harmonic transition-state theory on RPBE//rev-vdW-DF2 predicts that the ε-TaN(10-11) surface reaction Ta(CH3O)5(ad) + H(ad) → Ta(CH3O)4(ad) + CH3OH(ad) (N termination) (remark: the saddle is only one stage's, and another may be higher; DFT didn't follow the whole path) has a 200 °C forward rate constant per site at unit coverages, log10(k/s⁻¹) of -5.5, a 300 °C forward rate constant per site at unit coverages, log10(k/s⁻¹) of -2.1, a 400 °C forward rate constant per site at unit coverages, log10(k/s⁻¹) of 0.3 and a log10 of the site-normalized backward rate constant in s⁻¹ at unit coverages, 300 °C of 1.3.
r2SCAN gives an O atom (bonded to 4 Zn; 3.17 Å from the defect) at an O vacancy (charge +2; the missing O was bonded to 1 Ga and 3 Zn; nearest metals Zn at 2.1 Å, Zn at 2.3 Å, Zn at 2.5 Å, Ga at 3.1 Å and Zn at 3.3 Å) in amorphous oxide of Ga and Zn in the atomic ratio 1:2 (remark: such values missed their lab check; a learned potential made the glass; includes a lasting rearrangement of the glass) a ¹⁷O quadrupolar coupling constant C_Q of 1.23 MHz and an asymmetry ηQ of the quadrupole coupling tensor of 0.84.
r2SCAN gives an extra Mo atom in amorphous Zr2Al2O7 (charge +5, Fermi level at mid-gap, mean over cells' lowest sites) (remark: not checked against measurements; a learned potential made the glass) a solution energy with respect to elemental bulk Mo of 1.72 eV and a solution energy with a gas-phase Mo atom as reference of -3.89 eV.
r2SCAN+rVV10 predicts that a C atom (bonded to 2 F and C; one of 2 alike) of intact adsorbed hexafluorobutadiene on fluorinated m-HfO2(-111) at a coverage of 18.3 F atoms nm⁻² (adsorbed at a surface density of 0.76 × 10¹⁴ per cm²) (remark: the surface is metastable, as it has a lower form) has a shortest C–F bond length of 1.30 Å, a maximum C–F bond length of 1.31 Å, a r(C-C) of 1.33 Å and a vertical distance above the highest heavy atom of the adsorbate-free surface of 1.8 Å.
LDA predicts that Ca/Hf co-doped BaTiO3 perovskite (2 Ca replacing Ba and 2 Hf replacing Ti per 8 f.u.) (unstressed Cm phase, single quasi-random configuration, pseudocubic frame with a ≤ b ≤ c) (remark: not checked against measurements; the cell is polar, so this may be a frozen ferroelectric's response; includes local shifts around the defects) has an ionic polarization P_ion (nominal charges) of 28.5 μC cm⁻².
r2SCAN+rVV10 predicts that the band of the Si-H stretch of SiH bonded to three Si (4 modes per cell) at the reacting site after the step SnCl4(g) → SnCl3* + Cl* (at two bonded surface atoms (bare Si and bare Si)) on Si(110) slab with H atoms on the remaining surface sites (simulation cell of 1.3 nm²) (remark: not checked against measurements; the product may have lower forms) has an infrared band strength per cell for out-of-plane polarisation of 13 km/mol.
HSE06 predicts that titanium-site platinum in antiferrodistortive SrTiO3 (charge -1, spin 1/2, about C1 symmetry, nucleus: O with 1 Ti at 1.81 Å, 1 Pt at 2.17 Å and 3 Sr at 2.53 to 2.91 Å, 2.17 Å from the atom with the most spin) (remark: some of the distortion may be the host's own) has an a_iso(¹⁷O) of -133 MHz, an axial component of the ¹⁷O hyperfine tensor, (A∥ − A_iso)/2 of -16.5 MHz, a ¹⁷O nuclear quadrupole coupling e²Qq/h of -3.21 MHz, an asymmetry of the EFG tensor of 0.15, an atomic spin population (Voronoi partitioning) of 0.111 electrons and an integrated s spin density inside the atomic PAW sphere of 0.015 electrons.
r2SCAN gives cleavage through a sheet of Ta on Cu sites in the (100) plane of Cu (Fm-3m, no. 225) (tantalum sheet concentration 3.92/nm², equivalent to 1 in every 4 primitive planar cells, neutral supercell, split at an interlayer distance of 1.79 Å) (remark: this method missed its lab check) a change in relaxed cleavage energy per tantalum atom (energy of segregation from the crystal to the cleaved surface, negative means embrittlement) of 0.49 eV and a relative change in relaxed work of separation with respect to the pure crystal of 8.9 %.
a mean-field microkinetic model on optB88-vdW//rev-vdW-DF2 (worse than guessing on published processes) predicts that three-step thermal ALD of RuAl with RuCl4, Al(CH3)3 and H2 pulses, in that order, on Al-terminated RuAl(100) (doses: 10 Pa for 2 s then 100 Pa for 10 s then 100 Pa for 10 s, with 5 s purges) (remark: this model missed its lab check; growth from the precursor alone may be false; saturation is unsure, as dense layers rebuild the surface; unlimited, CVD-like growth from an endless supply of gas, off the film's composition, with solid C favoured; the amount may depend on the film's assumed reach; the co-reactant alone keeps depositing its own metal) has a net Al growth per cycle at 400 °C of 16 atoms/nm² and a net Ru growth per cycle at 400 °C of 6.1 atoms/nm².
HSE06-D3(BJ)//r2SCAN+rVV10 predicts that the etch step *Ga + *NH2 + HF(g) + NH3(g) → *Ga-F + NH3(g) + NH3(g) (HF turning NH2 into NH3, with NH3 as the proton's relay) on GaN(0001), with NH2 on three in four of the top Ga atoms and NH3 on the rest (1.05 nm² cell) (remark: not checked against measurements; includes a rearrangement after desorption; the polar slab has an unscreened field) has a combined desorption energy of the two gas-phase products of -0.81 eV.
DD-r2SCAN + one-dimensional multiphonon theory with HSE06 coupling gives oxygen-site nitrogen in A-type La2O3 (spin state with total moment 0 μB for defect charge +5 and 1 μB for defect charge +4) (remark: an unsure charge correction; the host also self-traps holes; the repulsion is overstated; such values missed their lab check badly, and real capture can be far faster) a hole capture cross-section σp at 300 K via direct multiphonon emission, defect charge q = +4 before capture of 1.1e-22 cm².
ωB97M-V/SMD//B3LYP-D4 with no outer waters predicts that [In(C4H4O6)(OH)(H2O)4] in aqueous solution (octahedral, singlet, ligand bound by 1 carboxyl O, protonated at alcohol O ×2; ligand, in any protonation state: L-tartrate) has a Wiberg bond order between indium and the coordinated carboxyl oxygen of 0.37, a WBI of the In–O(hydroxide) bond of 0.60, a minimum indium–water Wiberg bond index of 0.27 and a largest In–water Wiberg bond order of 0.30.
HSE06 on r2SCAN+rVV10 geometries gives layered hexagonal AlN co-doped with 16.7 cat% Mg and 16.7 cat% Zr, held flat (lattice-matched in plane to wurtzite (0001), biaxially strained by +1%, one SQS supercell (Al32Mg8Zr8N48)) (remark: this method missed its lab check) a theoretical band gap (counting any defect levels) of 1.66 eV.
ωB97M-V/SMD//B3LYP-D4 gives Sn–N bond scission by H3PO4(aq) in the Sn(OH)3-NHSn(OH)3 cluster model of an oxidized Sn nitride surface (plus 3 explicit H2O, etchant conc. 1 M, route beginning with attachment of the incoming group to the metal) (remark: this method missed its lab check; includes the metal's uptake of water; the metal may hold too few waters; forms with a further bridge, which can be much lower, were left out) a G(reactant complex) − G(separated reactants) at 25 °C of -102.7 kJ/mol, a ΔG_TS1 referenced to the separate reactants (Sn–O bond making and H transfer, T = 25 °C) of -96.6 kJ/mol and a relative Gibbs energy of the post-reaction complex (25 °C, separated reactants as zero) of -145.1 kJ/mol.
LDA gives polar orthorhombic (Pca21) HfO2 with Y on 12.5% of the cation sites and Mo on 6.25% of the cation sites (stress-free, one quasi-random Hf26Y4Mo2O64 cell) a mean static dielectric constant at fixed strain of 23.1, an εaa(0) at fixed strain, a being the long axis of 19.8, a static dielectric tensor component ε22 at constant strain of 25.8 and a clamped static relative permittivity along the polar axis c of 23.5.
r2SCAN predicts that an O atom (bonded to 4 In; 3.32 Å from the defect) at interstitial H (charge +1; as a hydroxyl; nearest metals Zn at 2.4 Å, In at 2.6 Å, In at 2.8 Å, In at 2.9 Å and In at 3.0 Å) in amorphous oxide of In and Zn in the atomic ratio 2:1 (remark: such values missed their lab check; a learned potential made the glass; the structure isn't a minimum in HSE06) has a ¹⁷O quadrupolar coupling constant C_Q of -3.67 MHz and an asymmetry ηQ of the quadrupole coupling tensor of 0.66.
PBEsol predicts that the band of the antisymmetric deformation of CH3 bonded to Al (2 modes per cell) at the reacting site after the step O-H* + O-AlMe2* → (O)2AlMe* + CH4 (earlier: AlMe3 monomer binds at O-H and loses Me as CH4) on amorphous InGaZnO4 surface carrying 6.9 × 10¹⁴ OH/cm² (simulation cell of 1.2 nm²) (remark: not checked against measurements; one small patch, and a learned potential made the glass; another conformer than in r2SCAN+rVV10; the product may have lower forms) has an infrared band strength per cell for out-of-plane polarisation of 1.2 km/mol.
ωB97M-V//ωB97X-D3(BJ) predicts that an intermediate of the gas-phase silylation Mo(CH2CHCH2)Cp(CO)2 + Si2Cl6 → Mo(SiCl3)Cp(CO)2 + SiCl3CH2CHCH2 (singlet, whose only reacting bonds are the old Mo-C and the new Mo-Si, off the path) (remark: not checked against measurements) has a relative enthalpy at 298 K (vs. separated reactants) of 54.3 kJ/mol.
r2SCAN+rVV10//rev-vdW-DF2 predicts that hydrogen atom adsorbed on Al/Co-terminated CoAl (110) with a prior H coverage of 6.6 per nm² (A = 0.91 nm²) (remark: the same calculation in rev-vdW-DF2 missed its lab check on clean surfaces; the slab's lower magnetic state isn't used) has a formation energy referenced to gas-phase H2 of -0.72 eV and a ΔE_ads relative to the clean surface (positive = weaker adsorption) of 0.13 eV.
r2SCAN predicts that the Ru-O pair (Ru on Ir's site and O off-centre on a vacant Ir site) in Ir (Fm-3m, no. 225) (108-site supercell, pair separation 2.96 Å, lattice-site separation 2.72 Å, 1 common host neighbor, O coordinated by 3 Ir) has a minimum O-Ir distance of 2.00 Å and an O off-site displacement of 1.10 Å.
r2SCAN gives an added Rh atom in a-Si4O5N2 (average of the lowest-energy sites of the cells) (remark: not checked against measurements; a learned potential made the glass) a (2+/+) level relative to the valence band maximum of 0.03 eV, a (+/0) level relative to the valence band maximum of 1.33 eV and a (0/-) level relative to the valence band maximum of 2.70 eV.
PBEsol (partly with r2SCAN force constants) + T-matrix gives tin-site calcium in rutile SnO2 (P42/mnm, no. 136) (in the q = -2 charge state) (remark: not checked against measurements; the defect's scattering is probably a little low; a charged defect's resonance can depend on the cell's size) a f_res,min from the phonon scattering phase shifts, sharp or broad resonance of 5.8 THz.
LAK on r2SCAN geometries predicts that an O atom (bonded to 3 Ga; 3.08 Å from the defect) at interstitial H (charge -1; as H on metal; nearest metals Ga at 1.6 Å, Ga at 2.1 Å, Ga at 2.5 Å, Ga at 3.0 Å and Ga at 3.7 Å) in amorphous oxide of Ga and Zn in the atomic ratio 5:1 (remark: such values missed their lab check; a learned potential made the glass; usually not the lowest form at this charge; includes a lasting rearrangement of the glass) has a ¹⁷O quadrupolar coupling constant C_Q of 5.55 MHz.
HSE06 gives C_i in the interfacial region of Si4O5N2 on Si(001) (0.7 Å into the Si from interface 2, bonded to 1 H + 3 Si at charge +2, bonded to 3 Si at charge -2) (remark: one site in one model; the defect moves or rebonds away from this site; this method missed its lab check) an a_iso (29Si, atom with the most spin, q = +1) of -450.9 MHz.